First-principles data

rev-vdW-DF2 run on reaction Ti(N(CH3)2)3(Cp)* → Ti(N(CH3)2)3* + (Cp)* on Al-terminated Al3Ti(110) (remark: the barrier may be too low, as DFT didn't follow the whole path; DFT didn't follow the whole path) finished: length of the breaking Ti-C bond in the transition state = 3.38 Å, ν‡ (magnitude of the imaginary frequency, fixed slab) = 46 cm-1, q_Bader(ads) at the TS = -0.82 e, ZPE correction to E_a,fwd = -0.11 eV
rev-vdW-DF2 run on the reaction AlFI2* → AlFI* + I* on Al/Ni-terminated NiAl(110) (remark: this method missed its lab check; a bond is so stretched that an adsorbate may be little more than its pieces) finished: energy barrier for the surface reaction from the adsorbed initial state = 0.14 eV
RPBE//rev-vdW-DF2 run on reaction tmm* → CH2C(CH)CH2* + H* on Al-terminated θ-CuAl2(001), tmm: trimethylenemethane (remark: the surface itself rearranges) finished: energy barrier for the surface reaction from the adsorbed initial state = 1.95 eV
RPBE on rescaled r2SCAN geometries run on W (space group Im-3m), freestanding 0.67-nm-thick (110)-oriented thin film, thickness: 3 atomic layers, top-side adsorbate: ordered H at 7 atoms/nm², temperature: 300 K, transport direction: [1-1-1] (remark: not checked against measurements) finished: ballistic Landauer conductance per width = 9.85 G₀/nm, ballistic conductance per unit area = 1.13 ×10¹⁵ S/m², (G_bal/A)/(G_bal/A)_bulk = 1.30, ratio of electrical conductivity to that of the bulk for a common constant relaxation time = 0.882, ballistic conductance relative to the clean film along the same crystal direction = 0.815
rev-vdW-DF2 run on CH3C(C)OH/Ru(0001) adsorption system finished: net adsorbate charge (Bader partitioning of the electron density) = -0.34 e, ΔWF on adsorption, 1.02 nm² per adsorbate = -0.43 eV, largest harmonic frequency of the adsorbed species = 3293 cm-1
r2SCAN-D4//ωB97X-D3(BJ) run on gas-phase dissociation AlEtCl2 → AlCl2 + C2H5 (remark: not checked against measurements) finished: D_0 = 3.02 eV
ωB97M-V//ωB97X-D3(BJ) run on pre-reaction complex of the gas-phase insertion IrH(CO)4 + SiH2 → Ir(SiH3)(CO)4, singlet spin state (remark: not checked against measurements) finished: enthalpy minus the summed enthalpies of the isolated reactants, all at 298 K = -59.4 kJ mol⁻¹
r2SCAN-D4//ωB97X-D3(BJ) run on gas-phase dissociative ionization e⁻ + Si(NMe2)3(OEt) → Si(NMe2)3⁺ + OEt + 2 e⁻ (remark: not checked against measurements; a structure keeps a stray imaginary mode) finished: 0 K thermochemical threshold energy = 9.79 eV
ωB97M-V//ωB97X-D3(BJ) run on gas-phase dissociative ionization e⁻ + SnCl2(OMe2) → SnCl(OMe2)⁺ + Cl + 2 e⁻ (remark: not checked against measurements) finished: 0 K thermochemical threshold energy = 10.17 eV
optB88-vdW//rev-vdW-DF2 run on CH3NC_ad → CH2NC_ad + H_ad on the (010) facet of ScSi terminated by both Sc and Si (axis lengths c < a < b) (remark: not checked against measurements) finished: reaction energy with each species adsorbed separately = 0.31 eV
ωB97M-V//ωB97X-D3(BJ) run on unimolecular gas-phase decomposition of the rearranged RhI2 monocation to RhI + I⁺ (remark: not checked against measurements; includes a large, rough spin-orbit shift) finished: dissociation energy D_0 = 3.48 eV
ωB97M-V//ωB97X-D3(BJ) run on TiCl3⁺ + GeH3 + 2e⁻ channel in electron ionization of gas-phase Ti(GeH3)Cl3 (remark: not checked against measurements) finished: 0 K thermochemical threshold energy = 10.64 eV
hybrid DFT (HSE06) run on Hf1 O4 Si1 (space group I41/amd), silicon-site aluminum (AlSi), charge 0, spin 1/2, about Cs symmetry, nucleus: O with 1 Al at 1.82 Å and 2 Hf at 2.20 to 2.35 Å, with the most spin (remark: a lower, rearranged state exists) finished: smallest-magnitude principal value of the ¹⁷O hyperfine tensor = 76.7 MHz, principal component of A(¹⁷O) with the second-largest magnitude = 78.6 MHz, oxygen-17 hyperfine interaction tensor eigenvalue farthest from zero = -298 MHz, core-polarisation term of the isotropic ¹⁷O HFCC = 105 MHz
r2SCAN on HSE06 geometries run on 4H-SiC, carbon-site vacancy paired with silicon-site phosphorus (VC–PSi), 4H polytype, charge +2, spin 1/2, on the quasi-cubic site of C and the quasi-cubic site of Si, about C3v symmetry, nucleus: P with 3 C at 1.81 Å, part of the defect and with the most spin finished: net spin within the atom's Voronoi cell = 0.350 electrons
DFT (LDA) run on tetragonal P42/nmc phase of ZrO2 with Al (12.5% of cation sites) and Ge (6.25% of cation sites), charge-balanced by vacancies on 3.12% of the O sublattice, stress-free, Zr26Al4Ge2O62 SQS supercell, one configuration (remark: the same calculation in r2SCAN+rVV10 missed its lab check; the polar phase is strongly distorted; the tetragonal cell is distorted, and is tetragonal only on average) finished: energy above the polar orthorhombic phase (Pca2_1) = -119.4 meV per formula unit
ωB97X-D3(BJ) run on gaseous AlH, name: aluminium monohydride finished: distance between Al and H = 1.657 Å
r2SCAN with semicore states run on low-density amorphous InGaZnO4 (5.24 g/cm³), O atom (bonded to 1 In and 2 Ga at 1.85 to 2.08 Å), non-defective cell, melt-quench realization 3 (remark: such values missed their lab check; a learned potential made the glass) finished: ¹⁷O quadrupolar coupling constant C_Q = 6.12 MHz
optB88-vdW//rev-vdW-DF2 run on TiCp2 adsorbed on N/Ti-terminated TiN(100) (remark: the same calculation in rev-vdW-DF2 missed its lab check) finished: formation energy E_f with respect to solid titanium and gaseous CH4 and H2 = 9.44 eV
B2GP-PLYP-D3(BJ)//ωB97X-D3(BJ) run on the gas-phase dissociation MoMeF5 → MoF5 + CH3 (remark: not checked against measurements) finished: D_0 = 1.06 eV
RPBE + transition-state theory with r2SCAN vibrations run on Al3 Pd2 (space group P-3m1), Pd–Al vacancy pair (remark: the same calculation in r2SCAN missed its lab check on diffusion in compounds; a lower path may exist; an unusually large prefactor, for which the harmonic approximation is untested) finished: log10(D_defect,c / cm² s⁻¹) at 300 °C = -11.7
r2SCAN molecular dynamics run on H/Mo(110) at a coverage of 3.6 atoms/nm², recoil ejection of Mo from the surface, kick along the outward normal to the Mo atom, which has 10 Mo-Mo and 1 Mo-H bonds to the surface and lies 1.07 Å below the highest atom, 0.84 nm² cell at 0 K, one trajectory after a recoil of 8.206 eV finished: local moment μ_Mo (within atomic spheres, t = 13.99 fs) = 0.00 Bohr magnetons, local moment μ_Mo (within atomic spheres, t = 27.19 fs) = 2.17 Bohr magnetons, local moment μ_Mo (within atomic spheres, t = 42.59 fs) = 3.11 Bohr magnetons, local moment μ_Mo (within atomic spheres, t = 60.19 fs) = 3.80 Bohr magnetons, local moment μ_Mo (within atomic spheres, t = 79.99 fs) = 4.13 Bohr magnetons, local moment μ_Mo (within atomic spheres, t = 104.19 fs) = 4.32 Bohr magnetons
r2SCAN + a Boltzmann size-effect model run on Si1 Ta2 (space group I4/mcm), J ⟂ [10-1] within the (111) surface plane, single crystal, Fuchs-Sondheimer-type diffuse surfaces with p = 0 (remark: not checked against measurements; its bulk resistivity comes from a calculation that missed its lab check) finished: resistivity at 295 K for a film thickness of 5 nm = 59.6 μΩ cm, resistivity at 295 K for a film thickness of 10 nm = 49.5 μΩ cm, resistivity at 295 K for a film thickness of 20 nm = 44.6 μΩ cm
B2GP-PLYP-D3(BJ)//ωB97X-D3(BJ) run on loss of O⁻ from O3 on gas-phase electron attachment to leave neutral O2, parent molecule: ozone (remark: not checked against measurements) finished: 0 K thermochemical threshold energy = -1.22 eV
r2SCAN+rVV10 run on La-doped polar orthorhombic HfO2 (Pca2₁) with La on 6.25% of cation sites and charge-compensating vacancies on 1.56% of O sites, film orientation (111), biaxial strain 0%, alloy model: one Hf30La2O63 SQS, domain state: single, tensor axes: 1 = long axis, 3 = P direction from the fluorite reference (remark: not checked against measurements) finished: elastic modulus C11 = 368 GPa, elastic modulus C22 = 376 GPa, elastic modulus C33 = 379 GPa, elastic modulus C23 = 128 GPa, elastic modulus C13 = 113 GPa, elastic modulus C12 = 142 GPa